Calculated properties

At the HSE06 on r²SCAN geometries level, P-4m2 Si3Ge with 7.5×10²⁰ Bi atoms/cm³ occupying 6.25% of the Ge positions (ordered alloy, periodic dopants in charge state q = 0, undoped lattice parameters from r2SCAN, w/o SOC) (remark: not checked against measurements; the sampled k-points may miss some valleys) shows an electron Fermi energy referenced to the conduction band edge of 0.544 eV.
At the r²SCAN+rVV10 with PBEsol's Born charges and ε∞ level, rutile TiO2 with 1 Zn for Ti and 2 F for O in 8 formula units (lowest arrangement found, stress-free, space group C2/m, the ideal rutile cell's axes a ≤ b, single domain at 0 K and fixed strain) (remark: this method missed its lab check; undoped rutile TiO2 comes out much too soft) shows a ΔD/(ε_0 ΔE) along b between E = ±1 MV/cm of 95.9, an induced dipole moment per unit volume along b in a 1 MV/cm field of 8.41 μC cm⁻² and a stored energy density at 1 MV/cm along the b axis of 3.87 J/cm³.
According to RPBE on rescaled rev-vdW-DF2 geometries, substitutional W on one Al site 5.3 Å below the Al-terminated Al3Ta(110) surface (remark: the same calculation in rev-vdW-DF2 missed its lab check on pure metals) has a formation energy of substitutional W on the Al site (referenced to the elemental solids) of 1.74 eV.
According to CCSD(T) with measured sublimation enthalpies and rev-vdW-DF2's formation energy of the solid, the reaction Ir(acac)(CO)2(g) + 2 AlCl3(g) + 2 H2(g) → IrAl(s) + Al(acac)Cl2(g) + 2 CO(g) + 4 HCl(g) (acac: acetylacetonate) has an enthalpy of reaction at 298 K of 0.70 eV.
According to rev-vdW-DF2, an ordered monolayer of the alkyne C6H10 (R-C≡CH → RCC* + ½ H2, R = butyl) on bare TiN(100) (3.2 molecules per nm², 2 per cell) (remark: this kind of calculation missed its lab check; such tilts were far too large) has a tail tilt ⟨θ⟩ from the surface normal of 86.5 deg.
According to transition-state theory on HSE06-D3(BJ)//r²SCAN+rVV10, the reaction Ge-H* + TiCl4 → Ge-TiCl3* + HCl (ligand exchange on a hydrogen-ended surface) on Ge(100)-(2×1), with one H on each dimer atom (1.28 nm² cell) (remark: not checked against measurements) has a log10 of the rate constant in s⁻¹ from the adsorbed state at 300 °C of 2.0 and a log10 of the rate constant in s⁻¹ from the adsorbed state at 400 °C of 3.6.
According to r²SCAN + SOC + Boltzmann transport with a constant relaxation time, La5PPb3 [P6_3/mcm, hexagonal] (r2SCAN lattice parameters and atomic positions) (remark: the same calculation in r2SCAN missed its lab check on Hall coefficients for a constant mean free path; its Fermi surface is small, so slight doping could change this greatly; the mean Hall coefficient's sign depends on the scattering that is assumed) has an ordinary Hall coefficient for B ∥ a and ω_cτ ≪ 1 at 295 K (R_H < 0 for electrons) of -106 ×10⁻¹⁰ m³/C, an ordinary weak-field Hall coefficient at 295 K with the field along the c axis (negative for electron-like carriers) of -623 ×10⁻¹⁰ m³/C and an ordinary Hall effect (OHE) coefficient averaged over orientations at 295 K (weak field, negative for electrons) of -278 ×10⁻¹⁰ m³/C.
At the transition-state theory on rev-vdW-DF2//r²SCAN+rVV10 level, the reaction C4H10O3P* + H2 → BuPO3H2 + H* at a full inhibitor layer of butylphosphonic acid (bound by BuPO3H2 → PC4H10O3* + ½ H2; 5.4 per nm²) on clean (111) surface of copper (1.48 nm² supercell, gas pressure 10 Pa) (remark: r2SCAN+rVV10 missed its lab check on layers' densities and losses; includes a rearrangement of the surface; other bonds change too; the saddle may be that of another motion; the top comes before the co-reactant splits) shows an Arrhenius activation energy of the surface reaction starting from the adsorbed state at 250 °C of 1.05 eV and a base-10 logarithm of the unimolecular rate constant from the adsorbed state in s⁻¹ at 250 °C of -0.8.
According to r2SCAN, 4H-SiC (P63mc) with Bi on 2.08% of the C sites (1.0×10²¹ cm⁻³) (periodic array of neutral dopants, site beside 4 Si (hexagonal), at the undoped r2SCAN lattice, site symmetry 3m, no spin-orbit coupling) (remark: the same calculation in HSE06 missed its lab check; another form is close in energy, and other methods may prefer it) has a calculated ΔE_g (undoped host, same electron density, jellium background) of -0.009 eV, an optical effective mass m*_opt of the dopant-free host with as many extra electrons and a uniform neutralizing background of 0.429 m_0 and an unscreened plasma energy ħω_p of the undoped host at the same electron density in jellium of 1.80 eV.
At the r2SCAN level, H_i migration in CTa2 [P-3m1, trigonal] (highest saddle point along the three-dimensional migration path, H with 1 C in its first coordination shell) (remark: rough, from a coarse k-mesh) shows a relaxation volume of 3.2 Å3.
According to ωB97M(2)//PBE0-D3(BJ), the gas-phase reaction SbCl2(OtBu) → SbCl2 + OtBu (remark: not checked against measurements) has a reaction enthalpy for bond cleavage at 298 K of 313.4 kJ mol⁻¹.
According to PBE0-D3(BJ)//ωB97X-D3(BJ), the gas-phase dissociative electron attachment e⁻ + SnEt2Cl2 → SnEt2Cl + Cl⁻ (remark: not checked against measurements) has a thermochemical threshold at 0 K of 0.50 eV.